Simulation summary

Formula, Symmetry, Case, Theory, Remark, Total aluminum spin population [electrons], Total germanium spin population [electrons], Total oxygen spin population [electrons]
α-Al2O3, R-3c, "Ge on Al's site, charge -2, spin 1/2, about C3 symmetry", PBEsol on HSE06 geometries, this charge is never the stable one, 0.09, 0.52, 0.39